DFT results

a-InGaZnO4 (cooling rate 3 K/ps), Zn atom (bonded to 4 O; to 5 O without the defect; 3.92 Å from the defect) at interstitial H (charge -1; as a hydroxyl; nearest metals Ga at 2.3 Å, Zn at 2.5 Å, Zn at 2.6 Å, In at 3.0 Å and Zn at 3.1 Å) / LAK on r2SCAN geometries (remark: such values missed their lab check; a learned potential made the glass; it may ionize in a larger cell; metals trap two of the electrons, and in HSE06 such forms are almost never as stable as charge +1) / quadrupole coupling C_Q of ⁶⁷Zn: -26.1 MHz